Calculated properties

interstitial C near the interface of amorphous HfO2 on amorphous In3GaZn2O8, 0.9 Å into the amorphous In3GaZn2O8 from interface 2, bonded to 3 O at charge +4, bonded to 1 In + 2 O at charge +2
functional: TASK
remark: one site in one model; one charge is only metastable; the glass itself may hold the carrier; includes a wider rearrangement of the stack; not converged with the cell's size; its depth differs with its charge; the same calculation in HSE06 missed its lab check
thermodynamic charge-state transition energy (+4/+2) measured from the valence band top of amorphous In3GaZn2O8: 2.55 eV

interstitial oxygen near the interface between amorphous Al2O3 and the underlying amorphous In3GaZn2O8, 5.6 Å from interface 1 in a-Al2O3, coordinated by 1 Al and 1 O in the 0 charge state and by 3 Al in the -2 charge state
functional: r²SCAN
remark: one site in one model; a metastable level in HSE06; the defect moves or rebonds away from this site; its depth differs with its charge; the same calculation in HSE06 missed its lab check
thermodynamic charge-state transition energy (0/-1) measured from the valence band top of amorphous In3GaZn2O8: 0.98 eV
thermodynamic charge-state transition energy (-1/-2) measured from the valence band top of amorphous In3GaZn2O8: 1.09 eV